When ZrAsP in Pnma, No. 62 is calculated with r2SCAN, the As quadrupolar coupling magnitude is 174 MHz, the max. NQR freq. (As) is 87.1 MHz, the EFG tensor eigenvalue V<sub>zz</sub> for P is -1.79 ×10²¹ V/m² and the P quadrupolar asymmetry parameter η<sub>Q</sub> is 0.90.
We ran r2SCAN on Mg2RuIn in Immm and found that its Ru quadrupolar coupling magnitude is 37.9 MHz, its max. NQR freq. (Ru) is 10.8 MHz, its EFG tensor eigenvalue V<sub>zz</sub> for In is -17.7 ×10²¹ V/m², its In quadrupolar asymmetry parameter η<sub>Q</sub> is 0.77, its In quadrupolar coupling magnitude is 330 MHz and its max. NQR freq. (In) is 52.3 MHz.
We ran r2SCAN on ordered RuGe<sub>0.5</sub>Si<sub>0.5</sub> in P4/mmm, No. 123 and found that its Ge quadrupolar coupling magnitude is 1.91 MHz, its max. NQR freq. (Ge) is 0.318 MHz, its EFG tensor eigenvalue V<sub>zz</sub> for Si is 0.16 ×10²¹ V/m² and its Si quadrupolar asymmetry parameter η<sub>Q</sub> is 0.00.
We ran r2SCAN on MgAu5Ge in P4/mmm and found that its Ge quadrupolar coupling magnitude is 15.5 MHz and its max. NQR freq. (Ge) is 2.58 MHz.
We ran r2SCAN on MgZnPtO<sub>4</sub> in Imma, No. 74 and found that its Zn quadrupolar coupling magnitude is 16.7 MHz and its max. NQR freq. (Zn) is 4.90 MHz.
When Nd(NO<sub>3</sub>)(SO<sub>4</sub>)·3H<sub>2</sub>O in P2<sub>1</sub>/m, No. 11 is calculated with r²SCAN+rVV10, the S quadrupolar coupling magnitude is 1.17 MHz and the max. NQR freq. (S) is 0.590 MHz.
We ran r2SCAN on Sc2RuGe in P4/mmm and found that its Ru quadrupolar coupling magnitude is 13.7 MHz, its max. NQR freq. (Ru) is 4.11 MHz, its EFG tensor eigenvalue V<sub>zz</sub> for Ge is -3.45 ×10²¹ V/m², its Ge quadrupolar asymmetry parameter η<sub>Q</sub> is 0.00, its Ge quadrupolar coupling magnitude is 16.3 MHz and its max. NQR freq. (Ge) is 2.72 MHz.
We ran r²SCAN+rVV10 on RbNaBeCl4 in P21/m and found that its Na quadrupolar coupling magnitude is 1.11 MHz, its max. NQR freq. (Na) is 0.602 MHz, its EFG tensor eigenvalue V<sub>zz</sub> for Be is -0.052 ×10²¹ V/m², its Be quadrupolar asymmetry parameter η<sub>Q</sub> is 0.27, its Be quadrupolar coupling magnitude is 0.066 MHz and its max. NQR freq. (Be) is 0.034 MHz.